[PBEsol] Au4 Ca1 Pd2 [I4/mmm]: density of states within about 0.2 eV of the Fermi energy = 0.363 states/eV per atom, modulus of rigidity (Hill average) = 40.55 GPa, VRH Young's modulus = 110.7 GPa, single-crystal elastic constant C11 = 179.9 GPa, single-crystal elastic constant C12 = 132.9 GPa, single-crystal elastic constant C13 = 94.47 GPa
[WC] C1 Ta2 V1 [P63/mmc]: density of states within about 0.2 eV of the Fermi energy = 1.058 states/eV per atom
[r2SCAN] As2 Ba1 Co1 Ni1 [I-4m2], fixed BaCoNiP2 cell: density of states within about 0.2 eV of the Fermi energy = 0.573 states/eV per atom, spin polarization P close to the Fermi level = 10.61 %, largest atomic spin magnetic moment = 1.123 μ_B
[PBEsol] L12 MnNi3 [Pm-3m]: density of states within about 0.2 eV of the Fermi energy = 1.125 states/eV per atom, average Fermi velocity = 2.224 10⁵ m/s, spin polarization P close to the Fermi level = 13.79 %, largest atomic spin magnetic moment = 3.049 μ_B [expt.: ordered moment 3.2 μB (for Mn, ordered alloy)]